1. N,Cl-codoped polar orthorhombic ZrO$_{2}$ (Pca2_1) with N on 1.56% and Cl on 1.56% of the anion sites, stress-free, Zr32O62NCl cell: r2SCAN+rVV10 tr(ε^S)/3 (static, relative) 25.4, static dielectric constant along the long a axis at fixed strain 21.9, clamped static relative permittivity along b 26.9, ε$_{cc}$(0) at fixed strain, c being the polar axis 27.5
2. polar orthorhombic (Pca21) Hf0.5Zr0.5O2 with Sc on 9.38% of the cation sites and V on 9.38% of the cation sites, stress-free, one quasi-random Hf13Zr13Sc3V3O64 cell: r2SCAN+rVV10 tr(ε^S)/3 (static, relative) 32.0, static dielectric constant along the long a axis at fixed strain 28.4, clamped static relative permittivity along b 33.5, ε$_{cc}$(0) at fixed strain, c being the polar axis 34.2
3. monoclinic (P21/c) HfO2 with Mg on 3.12% of the cation sites and W on 3.12% of the cation sites, stress-free, one quasi-random Hf30MgWO64 cell: HSE06 hybrid DFT tr(ε^S)/3 (static, relative) 17.6, lowest principal clamped static permittivity ε^S 14.6, intermediate principal static dielectric constant (strain-clamped) 18.1, largest principal static dielectric constant at fixed strain 20.0
4. Hf$_{0.5}$Zr$_{0.5}$O$_{2}$ in the tetragonal P42/nmc phase with 9.38% scandium and 9.38% phosphorus substitution on the cation sublattice, stress-free, one quasi-random Hf13Zr13Sc3P3O64 cell: r2SCAN meta-GGA (remark: the same calculation in r2SCAN+rVV10 missed its lab check; the tetragonal cell is distorted, and is tetragonal only on average; the cell is held, and may deform if free) tr(ε^S)/3 (static, relative) 32.8, lowest principal clamped static permittivity ε^S 23.0, intermediate principal static dielectric constant (strain-clamped) 32.0, largest principal static dielectric constant at fixed strain 43.5
5. polar orthorhombic (Pca21) Hf0.5Zr0.5O2 with La on 6.25% of the cation sites and W on 3.12% of the cation sites, stress-free, one quasi-random Zr15Hf14La2WO64 cell: HSE06 hybrid DFT tr(ε^S)/3 (static, relative) 26.1, static dielectric constant along the long a axis at fixed strain 21.4, clamped static relative permittivity along b 29.1, ε$_{cc}$(0) at fixed strain, c being the polar axis 27.8
6. polar orthorhombic (Pca21) Hf0.5Zr0.5O2 with Gd on 12.5% of the cation sites and F on 6.25% of the anion sites, stress-free, one quasi-random Hf14Zr14Gd4O60F4 cell: DFT-LDA tr(ε^S)/3 (static, relative) 22.0, static dielectric constant along the long a axis at fixed strain 19.6, clamped static relative permittivity along b 23.0, ε$_{cc}$(0) at fixed strain, c being the polar axis 23.4
7. P21/c ZrO$_{2}$ with 3.12% of the cations replaced by Ca and 3.12% by W, stress-free, one quasi-random Zr30CaWO64 cell: r2SCAN meta-GGA tr(ε^S)/3 (static, relative) 20.7, lowest principal clamped static permittivity ε^S 16.8, intermediate principal static dielectric constant (strain-clamped) 21.8, largest principal static dielectric constant at fixed strain 23.5
8. rutile TiO$_{2}$ codoped with 1 Y_Ti and 1 P_Ti per 16 f.u., lowest arrangement found, stress-free, space group P1, the ideal rutile cell's axes a ≤ b, single domain at 0 K and fixed strain: DFT-LDA (remark: the same calculation in r2SCAN+rVV10 missed its lab check; the rutile cell can't hold a distortion that may lower it; the cell is polar, so this may be a frozen ferroelectric's response; undoped rutile TiO2 comes out much too soft) average static dielectric constant 129, ε$_{a}$(0) 113, b-axis static k value 118, static dielectric constant along c 155